According to PET-MAD (a learned potential), Sb hopping along Si⁰-Si²⁺-O at a thick Si(001)/SiO2 interface, model C (entry 30: Si-Si 2.33 Å, Si-O-Si 141°) at +5.0% strain has a form. energy w.r.t. the atom in c-Si of 2.07 eV and an energy difference for the hop (final minus initial) of -0.0782 eV.
According to HSE06, Si hopping along Si³⁺-O-Si⁴⁺ at a Si(110)/SiO2 interface, model C (across 33: Si-O-Si 156°) has a form. energy w.r.t. the atom in c-Si of 3.77 eV and an E_mig of 2.10 eV.
According to PET-MAD (a learned potential), the O–Si(IV)–O migration pathway of lithium at the interface between Si(001) and SiO2 (structure B strained by -1.5%, around site 28, Si–O–Si bridges of 153° and 134°) has a form. energy w.r.t. the atom in c-Si of -1.22 eV and an energy difference for the hop (final minus initial) of -0.146 eV.
According to HSE06 (CP2K, on relaxed structures), boron migration via Si³⁺–Si³⁺–O in Si(001)/SiO2 interface model B (entry 2, d(Si–Si) = 2.26 Å, ∠Si–O–Si = 125°) has a form. energy w.r.t. the atom in c-Si of 4.09 eV and an energy difference for the hop (final minus initial) of -2.23 eV.
According to HSE06, the lead jump along the O–Ge–O linkage, where germanium replaces Si⁴⁺, around site 8 in model A of the Si(001)–SiO2 interface (Si–O–Si bond angles 134° and 125°) has a form. energy w.r.t. the atom in c-Si of 1.61 eV, an energy difference for the hop (final minus initial) of -0.941 eV and an E_mig of 0.214 eV.
At the PET-MAD (a learned potential) level, Si hopping along C(for Si²⁺)-O-Si²⁺ at a Si(001)/SiO2 interface, model A (across 7: Si-O-Si 138°) shows a form. energy w.r.t. the atom in c-Si of -0.0405 eV and an energy difference for the hop (final minus initial) of 2.04 eV.
At the PET-MAD (a learned potential) level, C hopping along Si⁰-Si¹⁺-O at a Si(110)/SiO2 interface, model G (entry 50: Si-Si 2.38 Å, Si-O-Si 150°) at -4.0% strain shows a form. energy w.r.t. the atom in c-Si of 1.32 eV and an energy difference for the hop (final minus initial) of 2.44 eV.
At the r2SCAN (VASP, relaxed) level, Ge diffusion along Si³⁺-O-Ge (Ge replacing Si⁴⁺) at the Si(110)/SiO2 interface (model A, across 1, Si-O-Si angle 125°) under -0.1% strain shows a form. energy w.r.t. the atom in c-Si of 3.95 eV and an energy difference for the hop (final minus initial) of -1.39 eV.
At the HSE06 level, the arsenic hop along Ge–NH–Si⁴⁺, with Ge substituted for Si³⁺ and NH for O, in model A of the -2.5%-strained Si(111)/SiO2 interface (across site 33, Si–O–Si bond angle of 149°) shows a form. energy w.r.t. the atom in c-Si of 2.66 eV and an energy difference for the hop (final minus initial) of 1.05 eV.
At the r2SCAN (VASP, on a learned potential's structure) level, the S jump across Si(II)-O-Si(IV) bridge no. 15 (bond angle 142°) in model A of the SiO2/Si(001) interface shows a form. energy w.r.t. the atom in c-Si of 1.34 eV and an energy difference for the hop (final minus initial) of 0.391 eV.
At the PET-MAD (a learned potential) level, the As jump along Si(0)-Si(2+)-O in model A of the SiO2/Si(111) interface (entry 8, Si-Si bond length 2.41 Å, Si-O-Si bond angle 130°) at an applied strain of -5.0% shows a form. energy w.r.t. the atom in c-Si of 3.34 eV and an energy difference for the hop (final minus initial) of 0.759 eV.
At the PET-MAD (a learned potential) level, C hopping along S(for O)-Si⁴⁺-O at a Si(110)/SiO2 interface, model A (around 20: Si-O-Si 139° and 135°) at -2.0% strain shows a form. energy w.r.t. the atom in c-Si of 3.50 eV and an energy difference for the hop (final minus initial) of 0.812 eV.